Computed values

PBEsol on HSE06 geometries run on 4H-SiC (No. 186), oxygen-for-carbon substitution complexed with a carbon-on-silicon antisite, 4H polytype, charge +1, spin 1/2, on the hexagonal site of C and the quasi-cubic site of Si, about Cs symmetry, nucleus: Si with 4 C at 1.88 to 1.93 Å, 3.04 Å from the atom with the most spin, mean of 2 alike finished: ∫(ρ↑ − ρ↓) dV over the atom's Voronoi cell = 0.018 electrons
DD-PBE0 on HSE06 geometries run on monoclinic HfO2 (P21/c), Ca on Hf's site next to Sn on Hf's site, charge -1, spin 1/2, about C1 symmetry, nucleus: Sn with 6 O at 2.00 to 2.13 Å, part of the defect, 2.0 Å from the atom with the most spin (remark: this charge is never the stable one) finished: ∫(ρ↑ − ρ↓) dV over the atom's Voronoi cell = -0.007 electrons